DFT results

t-Hf<sub>0.5</sub>Zr<sub>0.5</sub>O<sub>2</sub> (101) slab in vacuum (P42/nmc, 6 cation layers), indexed on a 3.6 × 3.6 × 5.2 Å cell, Hf and Zr in alternate planes, 1×2 cell, bare, doped with 1 Si for Hf per 90 Å² cell, dopants in the second cation layer at the face with the lower vacuum level before doping by r2SCAN+rVV10 (remark: this method missed its lab check) → energy of segregation from the middle of the slab (negative if exothermic) -0.139 eV per Si